Simulation summary

[PET-OMAD-S (machine-learned potential)] tetragonal InPtRh2 (space group I4/mmm, tetragonal) (remark: without LO-TO splitting): highest optical phonon frequency at Γ = 219 1/cm